Simulation summary

Crystal	Space group	Case	Theory	Remark	Result
Y2ScInN4	Cmmm	-	HSE	-	computed band gap 1.91 eV
Bi6O8S	R-3	-	PBEsol+D3(BJ)	doubtful: it includes the strain energy of another functional's geometry	formation energy -1.14 eV per atom
SnInScTe4	-	atomically thin sheet	HSE	doubtful: it includes the strain energy of another functional's geometry	formation energy -0.68 eV per atom
BaSr2Ag3O6	C2/m	-	DFT-LDA	-	density of states within about 0.4 eV of the Fermi level 0.186 states/eV per atom
La2CoIr3B4C2	C222	-	SevenNet-l3i5 (machine-learned potential)	without LO-TO splitting	highest zone-center phonon 1221 cm⁻¹
MgLi2GeSe4	I-42m	-	PBEsol+D3(BJ)	-	computed smallest direct gap 1.656 eV
HfTiGe2O8	I-4	ε_biax = -0.8% in the (001) plane	r²SCAN	-	median energy of the optical transitions 8.098 eV; energy relative to the unstrained cell 2.224 meV/atom; mean in-plane stress, positive in tension -4.214 GPa
Nb2V3Mo	R-3m	-	SevenNet-0 (machine-learned potential)	-	volume 15.7 Å³ per atom